DFT results

ordered Ba0.5Sr0.5Sb in Cm, no. 8 | r²SCAN+rVV10 | states at Fermi level with spin-orbit coupling 0.13 per eV per atom
Ag3Au2Ga in Pmm2 | DFT-r2SCAN | states at Fermi level with spin-orbit coupling 0.25 per eV per atom